Simulation summary

rev-vdW-DF2//r2SCAN+rVV10 predicts that the reaction Si-H* + SiH2(NEt2)2 → Si-SiH2(NEt2)* + HNEt2 (ligand exchange on a hydrogen-ended surface) on H-covered Si(100)-(2×1) at 1 ML (one H per dimer atom) (1.18 nm² cell) (remark: not checked against measurements) has an adsorption energy before reaction (negative if bound) of -0.62 eV, a reaction energy (from the separated reactants to the separated products) of 0.07 eV and a reaction energy (from the separated reactants to the separated products, at the best site found) of 0.01 eV.